Crystal	Symmetry	Case	Method	Remark	Isotropic ¹³C hyperfine coupling a [MHz]	Axial ¹³C hyperfine coupling b (A∥ = a + 2b) [MHz]	Net spin on the atom (in its Voronoi cell) [electrons]
4H-SiC	P63mc	Mg on Si's site next to P on C's site, 4H polytype, charge 0, spin 1/2, on the quasi-cubic site of C and the quasi-cubic site of Si, about Cs symmetry, nucleus: C with 3 Si at 1.85 to 1.88 Å and 1 Mg at 2.13 Å, with the most spin	PBEsol on HSE06 geometries	-	28.2	34.6	0.369
alpha-Al2O3	R-3c	C on Al's site next to Mg on Al's site, charge +3, spin 3/2, about C1 symmetry, nucleus: C with 3 O at 1.28 to 1.31 Å, part of the defect, 2.8 Å from the atom with the most spin	DD-PBE0 on HSE06 geometries	the ground state is unsure	-0.13	0.53	0.004
cubic diamond (C)	-	O substitutional paired with a Sn substitutional (OC–SnC), charge +1, spin 1/2, about Cs symmetry, nucleus: C with 4 C at 1.49 to 1.55 Å, 1.49 Å from the atom with the most spin, mean of 2 alike	DD-PBE0 on HSE06 geometries	-	-22.3	2.01	0.006